Computed values

| formula | symmetry | system | method | remark | e²qQ/h of ²⁷Al [MHz] | Voronoi spin population of the atom [electrons] |
|---|---|---|---|---|---|---|
| w-aluminum nitride | - | carbon-for-aluminum substitution (CAl), charge +2, spin 1/2, about Cs symmetry, nucleus: Al with 4 N at 1.85 to 2.04 Å, 5.15 Å from the atom with the most spin, mean of 2 alike | PBEsol on HSE06 geometries | - | 12.0 | 0.000 |
| α-alumina | #167 | native aluminum interstitial (Al_i), charge -2, spin 1/2, about C3 symmetry, nucleus: Al with 3 O at 1.81 Å and 1 Al at 2.25 Å, 4.67 Å from the atom with the most spin | r²SCAN on HSE06 geometries | the state is in doubt | -10.4 | 0.005 |